Formula; Space group; System; Method; Remark; top zone-centre optical mode [cm^-1]
ordered ZnS0.2Se0.6Te0.2; Imm2, No. 44; +1.6% equibiaxial strain in (001); GGA-PBE; without LO-TO splitting; 269
In3P2As; Imm2; -; GGA-PBEsol; without LO-TO splitting; 322